Calculated properties

Formula & Symmetry & Case & Method & Result & lab value \\
\hline
InSbTe3 & - & sheet & PBEsol & lattice constant a 4.240 Å; mean distance to the nearest neighbour 2.960 Å; height between the outermost atoms 7.067 Å & - \\
Nb3HfSi4 & Pmmm, #47 & - & PBEsol & lattice constant a 3.591 Å; lattice constant b 4.644 Å; lattice constant c 7.577 Å; density 7.485 g/cm³; mean distance to the nearest neighbour 2.601 Å; shortest distance from Si to its first shell of neighbours 2.583 Å & - \\
ZrHfGe2Se8 & Pmm2, #25 & at 7.5 GPa & PBEsol & lattice constant a 3.503 Å; lattice constant b 5.090 Å; lattice constant c 13.94 Å; density 6.994 g/cm³; mean distance to the nearest neighbour 2.527 Å; mean distance from the Ge site to its 6 nearest neighbours 2.559 Å & - \\
Co3Mn & Pm-3m, #221 & - & PBEsol & lattice constant a 3.438 Å; density 9.467 g/cm³; mean distance to the nearest neighbour 2.431 Å & - \\
MoLaCsO5 & P4/nmm, #129 & at 3 GPa & PBEsol & lattice constant a 5.799 Å; lattice constant c 8.168 Å; density 5.414 g/cm³; mean distance to the nearest neighbour 2.053 Å; shortest distance from Mo to its first shell of neighbours 1.753 Å; longest distance from Mo to its first shell of neighbours 1.877 Å & - \\
CoLi2Na3F8 & R-3m, #166 & - & PBE+U & lattice constant a 6.204 Å; lattice constant c 16.08 Å & - \\
Ta3NbO10 & Pm & +1.5% biaxial strain in the (100) plane & PBEsol & lattice constant a 3.802 Å; lattice constant b 3.919 Å; lattice constant c 13.21 Å; density 6.712 g/cm³; mean distance to the nearest neighbour 1.943 Å; shortest distance from Nb to its first shell of neighbours 1.896 Å & - \\
InSc2N3 & C2/m, #12 & (001) in-plane biaxial strain of -2.4% & LDA & lattice constant a 10.28 Å; lattice constant b 3.109 Å; lattice constant c 9.138 Å; density 6.186 g/cm³; mean distance to the nearest neighbour 2.181 Å; shortest distance from N to its first shell of neighbours 2.158 Å & - \\
Pt3NiGe2Si2 & Pm & -3% biaxial strain in the (001) plane & PBEsol & lattice constant a 5.408 Å; lattice constant b 3.448 Å; lattice constant c 6.151 Å; density 12.24 g/cm³; mean distance to the nearest neighbour 2.404 Å; shortest distance from Pt to its first shell of neighbours 2.397 Å & - \\
Ga2Co9Ru6Eu2 & R-3m, #166 & - & PBE+U & lattice constant a 8.620 Å; lattice constant c 12.70 Å & - \\
AlGa5In2N8 & P3m1, #156 & - & PBE & lattice constant a 3.291 Å; lattice constant c 21.58 Å; density 5.884 g/cm³; mean distance to the nearest neighbour 1.976 Å; shortest distance from Al to its first shell of neighbours 1.880 Å; longest distance from Al to its first shell of neighbours 1.980 Å & - \\
Al2Ga2AsSb3 & R3m, #160 & (0001) in-plane biaxial strain of -1.5% & PBEsol & lattice constant a 4.206 Å; lattice constant c 42.12 Å; density 4.890 g/cm³; mean distance to the nearest neighbour 2.565 Å; shortest distance from As to its first shell of neighbours 2.461 Å; longest distance from As to its first shell of neighbours 2.537 Å & - \\
CuS2 & Pa-3, #205 & uniaxial [111] strain of -3% & r2SCAN & lattice constant a 5.759 Å; density 4.445 g/cm³; mean distance to the nearest neighbour 2.149 Å; shortest distance from Cu to its first shell of neighbours 2.424 Å; longest distance from Cu to its first shell of neighbours 2.460 Å; mean transverse strain 0.824 % & CuS2 (cubic, Pa-3): a = 5.79 Å (synthesised at high pressure); unstrained CuS2 (pyrite type, Pa-3): density 4.24 g/cm³ \\
Ga2NP & Cm, #8 & uniaxial [001] strain of +0.5% & PBEsol & lattice constant a 12.91 Å; lattice constant b 3.513 Å; lattice constant c 6.111 Å; density 4.968 g/cm³; mean distance to the nearest neighbour 2.074 Å; shortest distance from P to its first shell of neighbours 2.251 Å & - \\
AlTi3HfN3 & P-3m1, #164 & uniaxial [0001] strain of +1.2% & LDA & lattice constant a 2.987 Å; lattice constant c 23.78 Å; density 7.068 g/cm³; mean distance to the nearest neighbour 2.185 Å; shortest distance from Ti to its first shell of neighbours 2.050 Å; longest distance from Ti to its first shell of neighbours 2.123 Å & - \\
LiHgP & F-43m & - & PBE & lattice constant a 6.160 Å; density 6.778 g/cm³; mean distance to the nearest neighbour 2.667 Å; shortest distance from Hg to its first shell of neighbours 2.667 Å; longest distance from Hg to its first shell of neighbours 2.667 Å & - \\